First-principles data

rVV10 predicts that Ge2S3Se in P-3m1, No. 164 (remark: without LO-TO splitting) has an ω_max(Γ) of 341 cm⁻¹.
DFT-LDA predicts that SrPbCu2O2S2 in P3m1 (remark: doubtful: it includes the strain energy of another functional's geometry) has an E_form of -1.2 eV/atom.